DFT results

Q: What does DFT (r2SCAN) give for Se substituting for Te in Y4As3Te [P63/mmc] (1 in 6)?
A: The substitution energy E$_{sub}$ is -0.65 eV.

Q: What does hybrid DFT (HSE06) give for the (110) face of half-Heusler HfPtPb (4.5 Å thick)?
A: The calculated band-gap energy is 0.44 eV.